Simulation summary

Compound, Symmetry, System, Method, Cell volume per atom [Å^3/atom]
Al2BaO6Zr, "R32, rhombohedral", pressurized to 6 GPa, PBEsol, 10.4